First-principles data

## bare Ru(0001) surface, bis(cyclopentadienyl)dimethylhafnium adsorbed on a full inhibitor layer of aniline (bound by aniline → C6H6N* + ½ H2; 1.9 per nm²), 1.57 nm² of surface per supercell
r²SCAN+rVV10 results
d_min(H_molecule–Ru_surface): 2.14 Å
z(Hf, precursor) − z(top heavy atom, undisturbed layer): 2.7 Å
Bader net charge of the adsorbate: 0.03 e